Simulation summary

## hafnium (Hf) [#194], substitutional Y solute on the Hf site at the (0001) deformation fault (I2)
DFT-r2SCAN results
nearest-neighbor distance of Y on the site nearest the fault plane: 3.204 Å
Y nearest-neighbour distance far from the fault plane: 3.186 Å
ΔV_rel at a site remote from the fault plane: 7.0 Å^3

## an extra Y atom in amorphous InGaZnO4, charge +3, mean over cells' lowest sites
DFT-r2SCAN results
remark: this method missed its lab check; a learned potential made the glass
distance from Y to its nearest neighbor: 2.15 Å

## Cu [Fm-3m], Y on Cu's site at the 1/2⟨110⟩ 60° dislocation, Burgers vector 1/2⟨110⟩, line along ⟨110⟩, glide plane (111), one defect per 7.6 Å of line
DFT-PBEsol results
dNN(Y) in the bulk: 2.6 Å
q_Löwdin(Y), bulk: -0.84 e